According to r2SCAN meta-GGA, HfNiGe2 in Pmn2_1 has a lattice parameter along the a axis of 3.881 Å, a unit cell dimension b of 6.069 Å, a lattice parameter c of 5.438 Å, a volumetric mass density of 9.916 g/cc, an average nearest-neighbor distance of 2.465 Å and a minimum atomic pair distance r_min of 2.384 Å. At the rMS-RPBEl level, a thin (100)-oriented layer of Ag5Al3 (~9 Å slab cut parallel to the {103} planes of the tetragonal parent structure) shows a vacuum work function of 4.15 eV. According to r2SCAN+SOC, the (100) surface of Zn3Se2Te in I-4m2 (4.1 Å film) has a conduction band minimum below the vacuum level of 3.18 eV. According to optPBE-vdW, the (11-20) surface of SrAu2AgZn2 in P-3m1 (8.9 Å film) (remark: doubtful: it includes the strain energy of another functional's geometry) has an E_surf of 0.83 J m-2. According to HSEsol, the (001) CoCu2Al8 surface in C2/m (14.9 Å thick) has a vacuum work function of 4.27 eV. At the r2SCAN+D4 level, a neutral vacant In site (Va(In)) (site 2 of 4) in ordered In0.625Al0.375N in Pm (vs. pure elements, 32 atoms/cell) (remark: doubtful: it includes the strain energy of another functional's geometry) shows an E_f of 6.39 eV. At the vdW-DF3-opt1 level, substitutional Pd on the Ni site (Pd(Ni)) in ZrNi2Si2 in I4/mmm (on 1 of 10 sublattice sites) shows a density of states N(E) averaged over approximately EF ± 0.4 eV of 0.601 states/eV per atom. At the r2SCAN meta-GGA level, the (110) CsRbTe3 surface in Cmc2_1 (13.7 Å thick) shows a conduction band minimum below the vacuum level of 2.97 eV. At the DFT-LDA level, Ba2AuCu in R3m shows a calculated band-gap energy of 0.00 eV. At the r2SCAN+D3(BJ) level, an isolated sheet of HgPtCl6 in C2/m (3-layer-thick film) shows a conduction band minimum below the vacuum level of 5.51 eV. At the r2SCAN meta-GGA level, V2MnPd8 in C2/m shows a minimum atomic pair distance r_min of 2.635 Å. At the HISS level, substitutional Fe on the Al site (Fe(Al)) in Ta2MoAlN2 in P4/nmm (on 1 of 8 sublattice sites) shows a density of states N(E) averaged over approximately EF ± 0.4 eV of 0.193 states/eV per atom.